Simulation summary

PBEsol on HSE06 geometries run on InGaZnO4 [P2/m], complex formed by antisite zinc on the gallium sublattice and a silicon dopant on a gallium site (ZnGa–SiGa), Ga and Zn ordered in rows, charge +1, spin 1/2, about C1 symmetry, nucleus: Zn with 4 O at 1.94 to 1.99 Å, 2.5 Å from the atom with the most spin finished: quadrupole coupling eQVzz/h of ⁶⁷Zn = -7.21 MHz, net spin on the atom (in its Voronoi cell) = 0.035 electrons
DFT (r2SCAN) run on HfO2:Ca (Pca2₁, 9.38% cation-site substitution, 4.69% of O sites vacant for charge balance), stress-free, Hf29Ca3O61 SQS supercell, one configuration (remark: the polar phase is strongly distorted; a more distorted form of the stress-free polar phase is lower; linear only in small fields) finished: mean static permittivity (at fixed strain) = 24.7, static permittivity along the long axis a (at fixed strain) = 20.3, static permittivity along b (at fixed strain) = 23.9, static permittivity along the polar axis c (at fixed strain) = 29.9
harmonic transition-state theory on RPBE//rev-vdW-DF2 run on *SiHI2 → *SiI2 + *H on NbSi2(10-12) (Si-terminated) finished: log10 of the forward rate constant in s⁻¹ (200 °C) = 10.9, log10 of the forward rate constant in s⁻¹ (300 °C) = 11.2, log10 of the forward rate constant in s⁻¹ (400 °C) = 11.5
transition-state theory on optB88-vdW//r2SCAN+rVV10 run on clean (111) surface of copper, reaction CHO2* + H2 → HCOOH + H* at a full inhibitor layer of HCOOH (bound by HCOOH → CHO2* + ½ H2; 6.7 per nm²), in-plane cell area 1.48 nm², pressure of the gas 10 Pa (remark: r2SCAN+rVV10 missed its lab check on layers' densities and losses) finished: Arrhenius activation energy of the reaction from the adsorbed state (250 °C) = 0.57 eV, log10 of the rate constant of the reaction from the adsorbed state in s⁻¹ (250 °C) = 6.0, log10 of the reverse rate constant in s⁻¹ (250 °C) = 4.9, Arrhenius activation energy of desorption of the gaseous product (250 °C) = 0.92 eV, log10 of the rate constant of desorption of the gaseous product in s⁻¹ (250 °C) = 8.3, log10 of the reaction probability per collision (250 °C) = -7.1
PBEsol on r2SCAN geometries run on amorphous Al2O3 between TiN(001) electrodes, model's 33 Al atoms bonded to four O in the amorphous Al2O3 in a stack (remark: atoms' shifts narrowly missed their lab check; one small model of the interface; the stack has a lower, rebuilt form; the shift's zero is unsure by a few tenths of an eV; the frozen core made Al's shifts 12% off in test molecules) finished: mean initial-state Al 2p binding-energy shift (relative to the mean line 3 to 5.5 Å from the metal in the amorphous Al2O3) = 0.02 eV, lowest initial-state Al 2p binding-energy shift (relative to the mean line 3 to 5.5 Å from the metal in the amorphous Al2O3) = -0.73 eV, highest initial-state Al 2p binding-energy shift (relative to the mean line 3 to 5.5 Å from the metal in the amorphous Al2O3) = 0.81 eV
r2SCAN+rVV10 run on phosphosilicate glass with one P to eight Si (modelled as Si32P4O74), reaction Si-O + HBr → Si-Br + H-O of one molecule with one Si-O bond, at one 1.62 Å bond picked as typical, with the attacked Si bonded to 4 O, and the leaving O to 2 Si at an angle of 148° to the bond (remark: this method missed its lab check on reaction energies; the glass is a bond-switching model) finished: reaction energy (from the free gas and the empty glass, negative if favourable) = 1.21 eV
ωB97X-D3(BJ) run on gaseous AlF3(thf), name: trifluoro(tetrahydrofuran)aluminium finished: zero-point energy = 3.496 eV
ωB97X-V run on TS for the homogeneous vapor-phase exchange of ligands that converts MoOCl4 and Zn(C2H5)2 into MoO(C2H5)Cl3 and Zn(C2H5)Cl, via the spin-singlet route finished: Mo-Cl distance (breaking bond) = 2.41 Å, Mo-Cl Mayer bond order (breaking bond) = 0.86, Zn-C distance (breaking bond) = 2.12 Å, Zn-C Mayer bond order (breaking bond) = 0.50, Mo-C distance (forming bond) = 2.55 Å, Mo-C Mayer bond order (forming bond) = 0.52
transition-state theory on r2SCAN+rVV10 run on otherwise clean GaAs(001)-c(4×4)α, reaction H2(g) + CH3* → H* + CH4(g) (exchange with a surface group; the molecule's H atom bonds to the surface group's C atom, and the rest of the molecule stays on the surface) at a surface Ga atom, a neighbouring As bears H, the dimer is the middle one of its block, 1.28 nm² cell (remark: not checked against measurements) finished: log10 of the rate of crossing the barrier in s⁻¹ (from the gas at 1 Torr, per free site, 400 °C) = -9.0, log10 of the rate of crossing the barrier in s⁻¹ (from the gas at 1 Torr, per free site, 550 °C) = -6.5, log10 of the rate of crossing the barrier in s⁻¹ (from the gas at 1 Torr, per free site, 700 °C) = -4.8
HSE06 on r2SCAN geometries run on amorphous mixed oxide of indium, gallium and zinc in the atomic proportions 2:1:1, O atom (bonded to 1 In, 1 Ga and 1 Zn at 1.86 to 2.05 Å), non-defective cell, melt-quench realization 3 (remark: such values missed their lab check; a learned potential made the glass) finished: quadrupole coupling C_Q of ¹⁷O = 6.08 MHz
r2SCAN+rVV10 run on hydroxylated bixbyite In2O3(111), with 3.4 bridging OH per nm², Hf atom (in C6H18HfN3; bonded to 3 N, and to 2 O of the surface) of the adsorbed product of the step O-H* + Hf(NMe2)4 → O-Hf(NMe2)3* + HNMe2, coverage 0.56 per nm² (remark: the product may have lower forms) finished: shortest bond length Hf-N = 2.02 Å, longest bond length Hf-N = 2.19 Å, shortest bond length Hf-O (to the surface) = 2.04 Å, longest bond length Hf-O (to the surface) = 2.21 Å, height above the adsorbate-free surface's top heavy atom = 1.7 Å
DFT (PBEsol) run on Ruddlesden-Popper Sr4Ti3O10, (001) film at -2% biaxial strain, space group Cmce (remark: not checked against measurements) finished: lowest zone-center optical phonon (34-atom cell, no LO-TO splitting) = 73 cm-1, highest zone-center optical phonon (34-atom cell, no LO-TO splitting) = 855 cm-1
PBE0-D3(BJ)//ωB97X-D3(BJ) run on gas-phase HfCl2(OH)⁺ production via e⁻ + HfCl2(OH)2 → HfCl2(OH)⁺ + OH + 2e⁻ (remark: not checked against measurements) finished: thermochemical threshold energy at 0 K = 12.91 eV
CCSD(T)//ωB97X-D3(BJ) run on the gas-phase ion-pair formation e⁻ + SiMe2(OiPr) → SiMe2⁻ + OiPr⁺ (rearranged) + e⁻ (remark: not checked against measurements) finished: thermochemical threshold energy at 0 K = 9.08 eV
optB88-vdW//rev-vdW-DF2 run on reaction Mo(PhEt)* + O* → Mo* + cyclo[C(CH2CH3)(O)CHCHCHCHCH]* on Mo(321), PhEt: ethylbenzene (remark: this method puts whole depositions too far uphill) finished: reaction energy (each species adsorbed separately) = 1.63 eV
optB88-vdW//r2SCAN+rVV10 run on amorphous HfO2 with 6.7 OH per nm², MoCl5 adsorbed on a full inhibitor layer of bis(dimethylamino)dimethylsilane (bound by SiMe2(NMe2)2 + H* → SiC4H12N* + C2H7N; 1.7 per nm²), 1.19 nm² cell (remark: not checked against measurements; one patch of a glass that a learned potential made) finished: molecular adsorption energy (negative if bound) = -0.91 eV
PBEsol (partly with r2SCAN force constants) + T-matrix and Boltzmann transport run on diamond-cubic Ge, platinum substitutional (PtGe), defect charge q = 0, n_def = 1 × 10^20 cm^-3, T = 300 K, RTA solution (remark: the same calculation in r2SCAN missed its lab check; rough, as its electronic state depends on the k-points; the host's gap nearly or wholly closes in this functional; rough, as an atom is too loosely held to be harmonic; the force constants are rough) finished: phonon frequency (below which 50% of the heat is carried) = 2.4 THz, phonon mean free path (below which 50% of the heat is carried) = 45 nm
r2SCAN+rVV10 run on α-cristobalite SiO2(101) surface with 4.9 single silanol groups per nm², band of the symmetric C-H stretch of CH2 bonded to C and N (the lower in wavenumber of 2 such; one mode per cell) at the reacting site after the step O-H* + Hf(NEtMe)4 → O-Hf(NEtMe)3* + HNEtMe, slab model with a cell area of 1.6 nm² (remark: not checked against measurements; the product may have lower forms) finished: infrared intensity (per cell, field normal to the surface) = 16 km/mol
rev-vdW-DF2//r2SCAN+rVV10 run on clean (110) surface of tungsten, reaction [C6H4N3]H* + HfCl4 → [C6H4N3]HfCl3* + HCl at a full inhibitor layer of benzotriazole (bound by benzotriazole → C6H5N3*; 2.0 per nm²), 1.48 nm² periodic slab model (remark: not checked against measurements; an unconfirmed saddle) finished: transition-state energy (relative to the separated reactants) = 0.26 eV, activation barrier (from the adsorbed state) = 1.42 eV
r2SCAN+rVV10 run on clean NiSi(010) (Pnma setting, b the shortest axis), MoOCl4 adsorbed, 1.13 nm² periodic slab model (remark: not checked against measurements; the slab has a lower form) finished: molecular adsorption energy (negative if bound) = -4.64 eV
PBE0-D3(BJ)//ωB97X-D3(BJ) run on Mn⁺ + Cl⁻ ion-pair channel in gas-phase electron–MnCl collisions (remark: not checked against measurements) finished: thermochemical threshold energy at 0 K = 7.35 eV
PBEsol ΔSCF on r2SCAN+rVV10 geometries run on p(2×2)-O/Ir(111) (0.25 ML, fcc hollow), Al atom (bonded to O and 2 C, and to O of the surface) of intact adsorbed AlMe2(OiPr), surface coverage 0.98 nm⁻² (remark: its lab check passed, but had no case like this; its calibration, in a metal, may not carry over; at best metastable, as a reacted form is lower) finished: core-level Al 2p3/2 binding energy (from the Fermi level, calibrated to one measured line) = 72.31 eV
ωB97M-V//ωB97X-D3(BJ) run on gaseous CoI2, name: cobalt diiodide finished: change in the anion's energy on relaxing from the neutral's geometry = -0.06 eV
PBE0-D3(BJ) run on gaseous Co(CO)2(NO)(NMe3) finished: dipole moment = 4.97 D, HOMO energy = -5.85 eV, theoretical HOMO-LUMO gap = 4.46 eV, zero-point energy = 386.2 kJ/mol, standard entropy at 298 K = 482 J/(mol K), harmonic wavenumber of the strongest infrared band = 2079 cm-1